According to r2SCAN+rVV10, Si₂₉.₄Zr₈.₆Al₂.₉O₁₆.₅N₄₂.₆ glass (remark: a learned potential made the glass) has a specific mass of 3.58 g/cm³.
At the r2SCAN level, Si₁₈.₂Ta₉.₄Sc₄.₉O₆₇.₄ glass (remark: a learned potential made the glass) shows a calculated electronic band gap taking tail states into account of 3.995 eV.
According to r2SCAN with HSE06's shift, GeSe glass (atomic ratio Ge:Se = 28:72) (remark: a learned potential made the glass) has a refractive index (1550 nm) of 2.457.
At the HSE06 level, GeAsSeS glass (atomic ratio Ge:As:Se:S = 5:49:36.8:9.2) (remark: a learned potential made the glass) shows a calculated bandgap without tail states of 2.123 eV.
At the r2SCAN with HSE06's shift level, In₂₈.₁Zn₆.₄Si₅.₆O₅₉.₈ glass (remark: a learned potential made the glass) shows a refractive index (633 nm) of 2.017.
According to HSE06, I on O's site in amorphous Al2O3 (remark: this method failed its lab check; a learned potential made the glass; the carrier often lies away from the defect) has a standard deviation of the (+1/0) trap level above E_V among sites of 0.25 eV, a standard deviation of the (0/-1) trap level above E_V among sites of 0.68 eV and a standard deviation of the (+1/-1) trap level above E_V among sites of 0.42 eV.
At the r2SCAN+rVV10 level, amorphous Al59Zr41 oxide (remark: a learned potential made the glass; this method failed its lab check; its conductivities tend to be low) shows a thermal conductivity at 600 K from Allen-Feldman theory of 1.40 W/(m·K).
According to r2SCAN+D3, GeAsSe glass (atomic ratio Ge:As:Se = 31:8:61) (remark: a learned potential made the glass) has a formation energy per atom of -0.153 eV atom⁻¹.
According to r2SCAN, amorphous Cu61Si39 (remark: a learned potential made the glass; some cells are partly ordered; this method failed its lab check) has a total thermal conductivity κ_tot at 600 K of 11.2 W/(m·K).
According to r2SCAN, amorphous Fe55P24Co21 (remark: a learned potential made the glass) has a constant-volume specific heat (harmonic approximation, 100 K) of 0.245 kJ/(kg K), a constant-volume specific heat (harmonic approximation, 150 K) of 0.340 kJ/(kg K), a constant-volume specific heat (harmonic approximation, 200 K) of 0.393 kJ/(kg K), a constant-volume specific heat (harmonic approximation, 250 K) of 0.424 kJ/(kg K), a constant-volume specific heat (harmonic approximation, 300 K) of 0.443 kJ/(kg K) and a constant-volume specific heat (harmonic approximation, 400 K) of 0.463 kJ/(kg K).
According to r2SCAN+rVV10, SiAsTe glass (atomic ratio Si:As:Te = 27:20:53) (remark: a learned potential made the glass; its conductivities tend to be high) has a κ_min (Cahill-Pohl, 300 K) of 0.26 W/(m·K), a high-temperature k_min from the Cahill model of 0.26 W/(m·K), a longitudinal sound velocity of 2.32 km s⁻¹ and a shear wave speed of 1.28 km s⁻¹.
At the r2SCAN with HSE06's shift level, GaGeSe glass (atomic ratio Ga:Ge:Se = 27:38:35) (remark: a learned potential made the glass) shows a refractive index (1550 nm) of 3.526.
According to a learned potential, amorphous Si83Ta17 oxynitride with 12% N has a specific mass of 3.218 g/cm³, an atomic number density ρ_0 of 67.580 atoms/nm³ and a coordination number averaged over all cations of 4.162.
According to r2SCAN+rVV10, amorphous Si72Ca17Y11 oxynitride with 20% N (remark: a learned potential made the glass) has a κ_min (Cahill-Pohl, 300 K) of 1.1 W/(m·K), a high-temperature k_min from the Cahill model of 1.4 W/(m·K), a longitudinal sound velocity of 6.43 km s⁻¹ and a shear wave speed of 3.64 km s⁻¹.
At the r2SCAN+rVV10 level, Sr-doped Al2O3 glass (22 cation % Sr) (remark: a learned potential made the glass) shows a gravimetric density of 3.407 g/cm³, an elastic modulus of 105.081 GPa, an average number of nearest neighbors per cation of 4.870, a mean nearest-neighbour bond distance of 2.045 angstrom and a formation energy per atom of -3.253 eV atom⁻¹.
According to r2SCAN with HSE06's shift, GeSiTeSe glass (atomic ratio Ge:Si:Te:Se = 28:40:13:19) (remark: a learned potential made the glass) has a refractive index (1550 nm) of 3.924.
At the r2SCAN+rVV10 level, amorphous Na34Al31Si20Mg15 oxide (remark: a learned potential made the glass) shows a clamped-ion relative permittivity of 2.41 and an ε(0) of 7.15.
At the r2SCAN with HSE06's shift level, GaGeSbTe glass (atomic ratio Ga:Ge:Sb:Te = 24:31:10:35) (remark: a learned potential made the glass) shows a refractive index (1550 nm) of 4.370.
At the r2SCAN+rVV10 level, Ge₂₈.₁Pb₇.₉O₆₄ glass (remark: a learned potential made the glass; this method failed its lab check; its conductivities tend to be low) shows a thermal conductivity at 100 K from Allen-Feldman theory of 0.274 W/(m·K), a thermal conductivity at 150 K from Allen-Feldman theory of 0.346 W/(m·K), a thermal conductivity at 200 K from Allen-Feldman theory of 0.392 W/(m·K), a thermal conductivity at 250 K from Allen-Feldman theory of 0.424 W/(m·K), a thermal conductivity at 400 K from Allen-Feldman theory of 0.477 W/(m·K) and a thermal conductivity at 500 K from Allen-Feldman theory of 0.495 W/(m·K).
At the r2SCAN+rVV10 level, Si₃₅.₁O₅₄.₅N₁₀.₄ glass (remark: a learned potential made the glass; the cells have voids) shows a constant-volume specific heat (harmonic approximation, 500 K) of 0.967 kJ/(kg K) and a constant-volume specific heat (harmonic approximation, 600 K) of 1.03 kJ/(kg K).
According to r2SCAN with HSE06's shift, InGeSe glass (atomic ratio In:Ge:Se = 14:40:46) (remark: a learned potential made the glass) has a refractive index (1550 nm) of 3.877.
According to r2SCAN+rVV10, BCN glass (atomic ratio B:C:N = 58:7:35, 3.240 g/cc) (remark: a learned potential made the glass) has an elastic modulus of 620.805 GPa, a mean coordination number (MCN) of 4.164, a mean nearest-neighbour bond distance of 1.582 angstrom, a formation energy per atom of -0.475 eV atom⁻¹ and a pressure P of 26.075 GPa.
At the r2SCAN+rVV10 level, In₂₈.₆W₇.₁O₆₄.₃ glass (remark: a learned potential made the glass) shows a κ_min (Cahill-Pohl, 300 K) of 0.78 W/(m·K), a high-temperature k_min from the Cahill model of 0.85 W/(m·K), a longitudinal sound velocity of 4.35 km s⁻¹ and a shear wave speed of 2.17 km s⁻¹.
According to r2SCAN with HSE06's shift, AsTeSe glass (atomic ratio As:Te:Se = 43:32:25) (remark: a learned potential made the glass) has a refractive index (1550 nm) of 3.811.